Simulation summary

With AM05, we obtain for Si-site Bi in nickel monosilicide (Pmmn, no. 59) (1/16 substitution) (remark: doubtful: it includes the strain energy of another functional's geometry) an energy of substitution of 3.8 eV. With r2SCAN+rVV10, we obtain for Se-site S (site 5 of 5) in Pt3 Se5 Te3 Zr1 (P3m1, no. 156) (1/15 substitution) an energy of substitution of -0.4 eV.